At the PBEsol on HSE06 geometries level, a Cd-for-Si substitution (Cd_{Si}) in zinc-blende Si0.5Ge0.5 (F-43m) (ordered alloy, q = -1, S = 1/2, near-Cs symmetry) (remark: sensitive to the k-mesh) shows a sum of Cd atomic spin populations of 0.08 electrons, a sum of Ge atomic spin populations of 0.57 electrons and a sum of Si atomic spin populations of 0.35 electrons.